[r2SCAN+rVV10] Si(100)-(2×1) surface with every surface dimer terminated by one H per atom, etch step (*Si)2(*SiH)GeF + HF(g) → (*Si)(*SiH)GeF2 + *SiH (HF breaking the Ge-Si back bond; Ge in place of the reacting Si atom), cell area 1.18 nm² (remark: not checked against measurements): initial-state adsorption energy E_ads (negative values indicate binding) = -0.56 eV, product energy with respect to the separated reactants = -0.07 eV
[r2SCAN+rVV10] amorphous SiO2 with 4.1 OH per nm², reaction O-H* + SiH3(NSi2H6) → O-SiH3* + disilazane (first ligand exchange), 1.45 nm² cell (remark: not checked against measurements; one patch of a glass that a learned potential made): binding energy before reaction (negative if bound) = -0.66 eV, energy of the separated products relative to the separated reactants = -0.47 eV, reaction energy at the most stable site found, from separated reactants to separated products = -0.57 eV, pre-desorption reaction energy, from separated reactants to adsorbed products = -1.02 eV, E_des of the gaseous product = 0.56 eV